DFT results

compound	system	theory	remark	C_Q(⁷¹Ga) [MHz]	asymmetry ηQ of the quadrupole coupling tensor
amorphous InGaZnO4 of low density (5.53 g/cm³)	Ga atom (bonded to 4 O; 3.61 Å from the defect) at an O vacancy (charge +2; the missing O was bonded to 1 Ga and 3 Zn; nearest metals Ga at 2.3 Å, Zn at 2.6 Å, Zn at 3.1 Å, Zn at 3.5 Å and Ga at 3.6 Å)	DFT (r2SCAN)	such values missed their lab check; a learned potential made the glass	-22.3	0.69